Computed values

| Compound | Space group | Case | Functional | Result |
|---|---|---|---|---|
| Ga2GeSi5As2 | R-3m, No. 166 | temperature: 300, bands: hse06, doping: 20 | Boltzmann transport at a constant relaxation time (r2SCAN's bands fitted to HSE06's, with spin-orbit coupling) | Seebeck coefficient with 10²⁰ holes per cm³ at 300 K from the bands alone 66 μV/K; conductivity mass with 10²⁰ holes per cm³ at 300 K 0.35 mₑ; complexity factor with 10²⁰ holes per cm³ at 300 K 1.7; peak power factor with holes at 300 K for 10 fs 6.8 μW/(cm K²); peak power factor with holes at 300 K for 10 fs along the best axis 15.2 μW/(cm K²); ratio of the best axis's peak power factor with holes at 300 K to the worst axis's at that doping 5.7 |
| Ba2Sr4Ge3N4 | Ccce, No. 68 | temperature: 300, bands: hse06, doping: 20 | Boltzmann transport at a constant relaxation time (r2SCAN's bands fitted to HSE06's, with spin-orbit coupling) | Seebeck coefficient with 10²⁰ holes per cm³ at 300 K from the bands alone 174 μV/K; conductivity mass with 10²⁰ holes per cm³ at 300 K 0.86 mₑ; complexity factor with 10²⁰ holes per cm³ at 300 K 3.8; peak power factor with holes at 300 K for 10 fs 12.8 μW/(cm K²); peak power factor with holes at 300 K for 10 fs along the best axis 19.6 μW/(cm K²); ratio of the best axis's peak power factor with holes at 300 K to the worst axis's at that doping 29.8 |
| GeTe | P6_3mc, No. 186 | - | Boltzmann transport at a constant relaxation time (r2SCAN's bands fitted to HSE06's, with spin-orbit coupling) | Seebeck coefficient with 10²⁰ holes per cm³ at 300 K from the bands alone 34 μV/K; ratio of the best axis's peak power factor with electrons at 300 K to the worst axis's at that doping 2.0; complexity factor with 10²⁰ electrons per cm³ at 300 K 7.7; complexity factor with 10²⁰ holes per cm³ at 300 K 0.8 |
| Li2LaScCd2Sb4 | P-3m1, No. 164 | temperature: 300, bands: hse06, doping: 20 | Boltzmann transport at a constant relaxation time (r2SCAN's bands fitted to HSE06's, with spin-orbit coupling) | Seebeck coefficient with 10²⁰ holes per cm³ at 300 K from the bands alone 53 μV/K; conductivity mass with 10²⁰ holes per cm³ at 300 K 0.31 mₑ; complexity factor with 10²⁰ holes per cm³ at 300 K 1.4; peak power factor with holes at 300 K for 10 fs 2.7 μW/(cm K²); peak power factor with holes at 300 K for 10 fs along the best axis 3.3 μW/(cm K²); ratio of the best axis's peak power factor with holes at 300 K to the worst axis's at that doping 2.5 |
| stannite-type Cu2ZnGeTe4 | - | temperature: 300, bands: hse06, doping: 20 | Boltzmann transport at a constant relaxation time (r2SCAN's bands fitted to HSE06's, with spin-orbit coupling) | Seebeck coefficient with 10²⁰ holes per cm³ at 300 K from the bands alone 79 μV/K; conductivity mass with 10²⁰ holes per cm³ at 300 K 0.43 mₑ; complexity factor with 10²⁰ holes per cm³ at 300 K 1.6; peak power factor with holes at 300 K for 10 fs 4.3 μW/(cm K²); peak power factor with holes at 300 K for 10 fs along the best axis 4.8 μW/(cm K²); ratio of the best axis's peak power factor with holes at 300 K to the worst axis's at that doping 1.2 |